First-principles data

amorphous phosphorus pentoxide/InGaAs2 interface by r²SCAN (remark: a learned potential made the glass; this method failed its lab check) => density ρ of the insulating film 1.923 g/cc, ε_inf (insulator) 1.993
interfacial S_Ge or S_Si defect in the Ge/Si(111) heterostructure, 1.95·10¹⁴ at./cm² by r²SCAN => relative energy when substituting for Si in the bulk-like region of Si (main interface site = 0) 0.03 eV, energy for Si-site substitution in the sixth atomic plane of Si with respect to the main interfacial site 0.03 eV, energy difference ΔE (substitutional site in the 3rd Si atomic plane minus main interfacial site) 0.03 eV, site energy when replacing a host atom in the second silicon atomic layer, with the main interface site taken as zero 0.00 eV, relative energy E_rel on a lattice site in the 1st atomic plane of Si (main interface site taken as zero) 0.24 eV, relative energy E_rel on a lattice site in the 1st atomic plane of Ge (main interface site taken as zero) 0.24 eV
CuPd(110) on HfO2(111) (baddeleyite structure) by r2SCAN+rVV10 with HSE06 band edges => n-type Schottky barrier height 2.23 eV
rhombohedral thorium(IV) nitride (0001) grown on orthorhombic ScAlN2(010) [wurtzite (10-10)] by r2SCAN+rVV10 => work of separation (WoS) 1.71 J m-2, shortest interatomic distance across the interface 2.15 angstrom, interface dipole barrier 0.89 eV
Ni(001) on ZrO2(111) (baddeleyite structure) by r2SCAN+rVV10 with HSE06 band edges => n-type Schottky barrier height 1.65 eV [measured: Ni on ZrO2: Schottky barrier for electrons = 3.2 eV (ALD film on (100) Si, internal photoemission)]
MoSTe on WSeS by HSE06 with r2SCAN's spin-orbit shift => calculated Eg(WSeS) 1.904 eV, calculated Eg(MoSTe) 1.490 eV
crystalline Ta3MoC4/amorphous hafnium oxide, interfacial oxygen 4.5 nm⁻² by r²SCAN (remark: a learned potential made the glass) => vacuum work function of the electrode cleaved from the insulator 6.704 eV
silver(001) in contact with β-gallia-structured alumina(100) by r2SCAN+rVV10 => interfacial distance 2.73 angstrom
P4/mmm NbRu(101) on Ia-3 Gd2O3(110) by r2SCAN+rVV10 => shortest interatomic distance across the interface 1.96 angstrom, interface dipole barrier 2.85 eV
Sc3Mo/amorphous alumina by r²SCAN (remark: a learned potential made the glass) => vacuum work function of the electrode cleaved from the insulator 3.019 eV, unrelaxed work of separation 4.180 J m-2
Ag3Sn on Ge(110) by r²SCAN => energy per unit interface area 0.76 J m-2
Pnma Sr2Ge(001) on I41/amd TiO2(112) by r2SCAN+rVV10 with HSE06 band edges => barrier height for holes going from Sr2Ge to TiO2 3.37 eV, barrier height for electrons going from TiO2 to Sr2Ge 0.56 eV